Calculated properties

| Formula | Space group | Case | Theory | Remark | Result |
|---|---|---|---|---|---|
| zinc-blende ZnSe | F-43m | Al on Zn's site, charge +1, no free-carrier scattering, 1e20 defects/cm³ | HSE06 (partly with r²SCAN force constants) + T-matrix and Boltzmann transport | the same calculation in r2SCAN missed its lab check on dopants that give free carriers; the defect's scattering is probably a little low | average phonon-defect scattering rate at 0.5 THz due to force-constant changes only 0.0054 ns⁻¹; average phonon-defect scattering rate at 1 THz due to force-constant changes only 0.11 ns⁻¹; average phonon-defect scattering rate at 1.5 THz due to force-constant changes only 1.5 ns⁻¹; average phonon-defect scattering rate at 2 THz due to force-constant changes only 15 ns⁻¹; average phonon-defect scattering rate at 3 THz due to force-constant changes only 41 ns⁻¹ |
| Si at the Ru(0001)/β-Si3N4(0001) coincidence interface | - | areal solute density 1/1.58 nm⁻², commensurate 25:3 surface cells, θ = 30°, ε(Si3N4) = 2.6%, 2.6% | r2SCAN meta-GGA | not checked against measurements; an idealized interface, with no sites tried inside the Si3N4; the fracture surfaces are metastable; includes a transfer of charge that parted faces wouldn't have | solute free-surface segregation energy, Si3N4 fracture surface vs bulk Ru substitutional site (negative if favourable) 0.34 eV |